Formula & Symmetry & Case & Theory & Remark & Result \\
\hline
Li2InPb & Fm-3m & +1% biaxial strain in the (001) plane & PBEsol & doubtful: the k-mesh, or the interpolation on it, may be too coarse & electronic density of states near the Fermi level (within about 0.2 eV) 0.341 states/eV per atom; mean magnitude of the group velocity on the Fermi surface 11.32 10⁵ m/s \\
FePd6Au & P4/mmm & +0.5% biaxial strain in the (110) plane & PBEsol & - & electronic density of states near the Fermi level (within about 0.2 eV) 1.007 states/eV per atom; spin polarization near the Fermi level -27.64 %; largest atomic spin magnetic moment 3.362 μ_B \\
simple cubic Bi & - & - & PBEsol & - & electronic density of states near the Fermi level (within about 0.2 eV) 0.536 states/eV per atom; mean magnitude of the group velocity on the Fermi surface 17.15 10⁵ m/s \\
Pd2NiSn & Pmmn & on the lattice of Ag2NiSn & PBE & doubtful & electronic density of states near the Fermi level (within about 0.2 eV) 0.666 states/eV per atom \\
PdPtCo2O4 & C2/m & -1.5% biaxial strain in the (100) plane & PBEsol & - & electronic density of states near the Fermi level (within about 0.2 eV) 0.200 states/eV per atom; mean in-plane normal stress in the tension-positive convention -6.735 GPa \\
ordered Hf0.25Zr0.75C & P4/mmm & +0.5% biaxial strain in the (001) plane & PBEsol & - & electronic density of states near the Fermi level (within about 0.2 eV) 0.148 states/eV per atom; E_strained − E_unstrained 1.068 meV per atom; mean in-plane normal stress in the tension-positive convention 2.757 GPa \\
In2FeF4 & I4/mmm & - & PBEsol & - & electronic density of states near the Fermi level (within about 0.2 eV) 0.716 states/eV per atom; spin polarization near the Fermi level -98.63 %; largest atomic spin magnetic moment 3.637 μ_B \\
SnTiSe4 & P-3m1 & on the lattice of SnGeSe4 & PBE & - & electronic density of states near the Fermi level (within about 0.2 eV) 0.145 states/eV per atom \\